Ga replacing Hf near the interface of an amorphous HfO2 layer on amorphous In3GaZn2O8, 5.8 Å into the amorphous HfO2 from interface 2, at a site bonded to 6 O, Fermi level at the VBM of amorphous In3GaZn2O8, against α-Ga and hcp Hf by r2SCAN meta-GGA (remark: one site in one model; not checked against measurements) -> formation energy (charge +1) 6.10 eV, formation energy (charge 0) 6.71 eV, formation energy (charge -1) 6.97 eV
interstitial O near the interface of SiO2 on Si3N4, 5.8 Å into the amorphous SiO2 from interface 1, bonded to 1 O + 1 Si at charge 0, bonded to 2 Si at charge -2, Fermi level at the VBM of amorphous Si3N4, against O2 molecules by r2SCAN meta-GGA (remark: one site in one model; the defect moves or rebonds away from this site; its depth differs with its charge; not checked against measurements) -> formation energy (charge -2) 0.92 eV
interstitial oxygen near the interface between amorphous HfO2 and the underlying amorphous Al2O3, 0.9 Å into the amorphous HfO2 from interface 1, bonded to 1 Hf + 1 O at charge +2, bonded to 2 Al + 1 Hf at charge -2, Fermi level at the VBM of amorphous HfO2, against O2 molecules by HISS (remark: one site in one model; includes a wider rearrangement of the stack; not checked against measurements) -> formation energy (charge +2) -2.58 eV
interstitial H in the Al2O3/Si(001) interface region, 0.8 Å into the Si from interface 1, the upper (001) face of Si against Al2O3, bonded to 1 O at charge +1, bonded to 1 Si at charge -1, Fermi level at the VBM of Si, against H2 molecules by HISS (remark: one site in one model; its rebonding leaves an atom further out short of a bond; not checked against measurements) -> formation energy (charge -1) 2.58 eV
an O vacancy near the interface of HfO2/SiO2 on Si(001) (model 2), 1.6 Å into the amorphous SiO2 from interface 3, the second interface of SiO2 with HfO2, at a site bonded to 1 Hf + 2 Si, Fermi level at the VBM of Si, against O2 molecules by r2SCAN meta-GGA (remark: one site in one model; not checked against measurements) -> formation energy (charge +1) 7.90 eV, formation energy (charge 0) 5.94 eV
atomic O adsorbed on Mo(321) precovered with 2.7 CH2CHCH2 per nm², 1.11 nm² cell by rev-vdW-DF2 (remark: this method missed its lab check on clean surfaces) -> formation energy (against H2O(g) and H2(g)) -1.77 eV, change in adsorption energy from the clean surface (positive if weaker) 0.05 eV
Al(CH3)2 adsorbed on Al-terminated RuAl(100) precovered with 1.9 dmbd per nm², 1.61 nm² cell, dmbd: 2,3-dimethylbutadiene by rev-vdW-DF2 (remark: this method missed its lab check on clean surfaces; the program warned about an electronic state) -> formation energy (against Al(s), CH4(g) and H2(g)) 0.66 eV
Ir(CO)2 on Ir(100) by r²SCAN+rVV10//rev-vdW-DF2 (remark: the same calculation in rev-vdW-DF2 missed its lab check) -> formation energy (against Ir(s), CH4(g), H2O(g) and H2(g)) 2.40 eV
V_C near the interface in SiO2/4H-SiC model 3, with SiO2 on both polar faces, 1.2 Å into the 4H-SiC from interface 1, the Si face, (0001), of 4H-SiC against SiO2, at a site bonded to 4 Si, Fermi level at the VBM of 4H-SiC, against graphite by r2SCAN meta-GGA (remark: one site in one model; the defect moves or rebonds away from this site; not checked against measurements) -> formation energy (charge +2) 2.31 eV, formation energy (charge +1) 3.37 eV
interstitial H near the Al2O3/In-terminated InP(001) interface, 0.5 Å into the amorphous Al2O3 from interface 2, the lower cation-terminated (001) face of InP against Al2O3, bonded to 1 O at charge +1, Fermi level at the VBM of InP, against H2 molecules by HISS (remark: one site in one model; includes a wider rearrangement of the stack; not checked against measurements) -> formation energy (charge +1) -2.08 eV
W replacing Ga near the interface of an amorphous Al2O3 layer on amorphous InGa3Zn2O8, 0.6 Å into the amorphous InGa3Zn2O8 from interface 1, at a site bonded to 4 O, Fermi level at the VBM of amorphous InGa3Zn2O8, against bcc W and α-Ga by r2SCAN meta-GGA (remark: one site in one model; includes a wider rearrangement of the stack; a lower state of another sort isn't counted; not converged with the cell's size; not checked against measurements) -> formation energy (charge +3) -5.97 eV
SiH3SiH2SiH2(ads) on Si-terminated t-WSi2(112) (W precoverage = 18.5 nm⁻²), slab area 1.24 × 10⁻¹⁴ cm² per cell by rev-vdW-DF2 (remark: this method missed its lab check on clean surfaces; an adsorbate has partly split; an adsorbed state may be short-lived; the layer is metastable) -> formation energy (against SiH4(g) and H2(g)) -5.87 eV, change in adsorption energy from the clean surface (positive if weaker) -4.79 eV
SiH3SiH2 adsorbed on Si-terminated tetragonal MoSi2(112) precovered with 3.6 (Cp) per nm², slab area 1.65 × 10⁻¹⁴ cm² per cell by optB88-vdW//rev-vdW-DF2 (remark: the same calculation in rev-vdW-DF2 missed its lab check on clean surfaces; the search may have missed a lower arrangement of the layer) -> formation energy (against SiH4(g) and H2(g)) 0.03 eV
HfCp2(NH)Cl adsorbed on Hf/N-terminated HfN(100) by rev-vdW-DF2 (remark: this method missed its lab check) -> formation energy (against Hf(s), CH4(g), HCl(g), NH3(g) and H2(g)) 5.23 eV
single arsenic vacancy near the interface of fully strained In0.5Al0.5As on (001)-oriented In0.5Ga0.5As, 8.1 Å into the In0.5Al0.5As from interface 2, at a site bonded to 2 Al + 2 In, Fermi level at the VBM of In0.5Ga0.5As, against grey As by r2SCAN meta-GGA (remark: one site in one model; the defect moves or rebonds away from this site; not converged with the cell's size; not checked against measurements) -> formation energy (charge -3) 5.76 eV
cyclo[CH2CH2CH2CH2CH]* on Si/Ti-terminated C54-type TiSi2 (131) (cell axes a < b < c) by r²SCAN+rVV10//rev-vdW-DF2 (remark: the same calculation in rev-vdW-DF2 missed its lab check) -> formation energy (against CH4(g) and H2(g)) 3.47 eV
chlorine interstitial (Cl_i) in amorphous Ga-Zn oxide with Ga:Zn = 5:1, site-averaged, E_F at the CBM, relative to ½Cl2 by HSE06 (relaxed in HSE06) (remark: a learned potential made the glass; not checked against measurements) -> formation energy (charge -1) -1.15 eV
oxygen vacancy in amorphous mixed In–La oxide, metal ratio In:La = 5:1, site-averaged, E_F at the CBM, relative to ½O2 by r2SCAN meta-GGA (remark: a learned potential made the glass; not checked against measurements; some of its traps are shallow in r2SCAN, and may ionise in a larger cell; at some sites another trap is over 1 eV lower) -> formation energy (charge 0) 3.93 eV
CN on the Al-terminated (110) surface of D0₂₃ ZrAl3 by r²SCAN+rVV10//rev-vdW-DF2 (remark: the same calculation in rev-vdW-DF2 missed its lab check) -> formation energy (against CH4(g), NH3(g) and H2(g)) 2.24 eV
CHOH on Cp-precovered Rh(111) (1.3 Cp/nm²), slab area 1.57 × 10⁻¹⁴ cm² per cell by r²SCAN+rVV10//rev-vdW-DF2 (remark: the same calculation in rev-vdW-DF2 missed its lab check on clean surfaces; the slab's lower magnetic state isn't used) -> formation energy (against CH4(g), H2O(g) and H2(g)) 1.28 eV
CH2 adsorbate on NiAl(100), Al-terminated by rev-vdW-DF2 (remark: this method missed its lab check) -> formation energy (against CH4(g) and H2(g)) 0.07 eV
(O2)_i in amorphous In–Ga–Zn–O (In:Ga:Zn = 2:1:3), at a site beside a void where it rests at charge 0 as a triplet O2 molecule, with O bonded to Zn at 2.36 Å, Zn at 2.43 Å, and O bonded to Zn at 2.20 Å, Fermi level at the conduction band minimum, against O2 gas by HSE06 (relaxed in HSE06) (remark: a learned potential made the glass; not checked against measurements, and a related check on crystals missed; without dispersion; one site in one model) -> formation energy (charge -1) 1.42 eV
Zn replacing Hf near the interface of an amorphous HfO2 layer on amorphous InGaZnO4, interface 2, 1.3 Å into amorphous HfO2, O coordination 6, Fermi energy at the top of the a-InGaZnO4 valence band, referenced to hcp Zn and hcp Hf by r2SCAN meta-GGA (remark: one site in one model; includes a wider rearrangement of the stack; not checked against measurements) -> formation energy (charge +2) 7.62 eV, formation energy (charge +1) 8.27 eV, formation energy (charge 0) 9.02 eV
O vacancy near an interface of the Hf0.5Zr0.5O2/SiO2/Si(001) stack, 1.3 Å into the amorphous SiO2 from interface 4, the lower (001) face of Si against SiO2, at a site bonded to 2 Si, Fermi level at the VBM of Si, against O2 molecules by HSE06 hybrid DFT (remark: one site in one model; not checked against measurements) -> formation energy (charge +2) 6.33 eV, formation energy (charge +1) 6.54 eV, formation energy (charge 0) 5.60 eV
a Si vacancy near the interface of SiO2 on relaxed Si0.5Ge0.5(001), 0.8 Å into the Si0.5Ge0.5 from interface 2, at a site bonded to 1 Ge + 2 O + 1 Si, Fermi level at the VBM of Si0.5Ge0.5, against Si by HISS (remark: one site in one model; the defect moves or rebonds away from this site; not checked against measurements) -> formation energy (charge -1) 3.58 eV, formation energy (charge -2) 4.55 eV
interstitially incorporated C close to where the Al2O3 film meets the 4H-SiC(0001) substrate, 0.5 Å into the amorphous Al2O3 from interface 2, the C face, (000-1), of 4H-SiC against Al2O3, bonded to 1 C + 3 Si at charge +2, bonded to 2 Al + 1 C + 1 Si at charge -4, Fermi level at the VBM of 4H-SiC, against graphite by HSE06 hybrid DFT (remark: one site in one model; includes a wider rearrangement of the stack; involves a charge that breaks a bond of the interface's own; not converged with the cell's size; not checked against measurements) -> formation energy (charge -1) 3.91 eV, formation energy (charge -2) 4.84 eV, formation energy (charge -3) 7.71 eV
F_i in a-In-Ga-Zn-O (In:Ga:Zn = 2:2:1), mean over 4 sites with 3 In around the defect's anion, Fermi level at the conduction band minimum, against ½F2 by HSE06 hybrid DFT (remark: a learned potential made the glass; not checked against measurements) -> formation energy (charge -1) -3.27 eV
AlMo3 in Pm-3n, no. 223, V_Mo× center by r2SCAN meta-GGA (remark: not checked against measurements) -> formation energy (against bulk Mo) 3.36 eV
SiH2CH3 adsorbed on Co/Si-terminated CoSi(100) precovered with 1.9 (EtCp) per nm², 1.56 nm² cell by r²SCAN+rVV10//rev-vdW-DF2 (remark: the same calculation in rev-vdW-DF2 missed its lab check on clean surfaces; the slab's lower magnetic state isn't used) -> formation energy (against CH4(g), SiH4(g) and H2(g)) -1.15 eV
Sc(MeCp) adsorbed on Sc/Si-terminated ScSi(010) (axes c < a < b) by rev-vdW-DF2 (remark: this method missed its lab check) -> formation energy (against Sc(s), CH4(g) and H2(g)) 4.98 eV
N on O's site near the interface of amorphous HfO2 on amorphous InGaZn4O7, 2.9 Å into the amorphous InGaZn4O7 from interface 2, at a site bonded to 1 Ga + 3 Zn, Fermi level at the VBM of amorphous InGaZn4O7, against N2 molecules and O2 molecules by HISS (remark: one site in one model; not checked against measurements) -> formation energy (charge 0) 4.96 eV, formation energy (charge -1) 7.25 eV
SiH2I adsorbed on Ru/Si-terminated CsCl-type RuSi(110) precovered with 7.2 Cl per nm², 0.97 nm² cell by RPBE//rev-vdW-DF2 (remark: the same calculation in rev-vdW-DF2 missed its lab check on clean surfaces; the surface itself rearranges; the layer rearranges into a higher form than its reference, and a lower one may exist) -> formation energy (against SiH4(g), HI(g) and H2(g)) -0.27 eV, change in adsorption energy from the clean surface (positive if weaker) 1.15 eV